compound & case & theory & remark & E_B(Cr 2p3/2) (E_F = 0, calibrated to one experimental line) [eV] \\
\hline
bare RuAl(110) & Cr atom (bonded to 6 C, and to 2 Al of the surface) of intact adsorbed Cr(CO)6, coverage 1.00 per nm² & r2SCAN ΔSCF on r2SCAN+rVV10 geometries & its lab check passed, but had no case like this; its calibration, in a metal, may not carry over; at best metastable, as a reacted form is lower; less sure for a transition metal in a compound & 573.96 \\